Compound  Symmetry  System  Theory  Remark  Result
InAl3B2P6  P1  neutral P vacancy (site 1 of 6), 24-atom cell, from the pure elements  HSE06  doubtful: it includes the strain energy of another functional's geometry  energy of formation 4.04 eV
SiO2  C2/m  Li substituting for Si (site 1 of 2), 1 in 12  r²SCAN  -  total spin moment per cell 0.999 μ_B; maximum spin magnetic moment on a single atom 0.365 μ_B
Al3PdTa2  P63/mmc  Pd_Al^0 center, 36 atoms per supercell, pure elements as reference  HSE06  doubtful: it includes the strain energy of another functional's geometry  energy of formation 0.44 eV
HfTiNbSn  P4mm  (110) surface, 4.9 Å film  r²SCAN  -  mean distance to the closest neighbouring atom 2.765 Å; extent of the slab's atomic coordinates along the surface normal 3.225 Å; min. internuclear distance 2.620 Å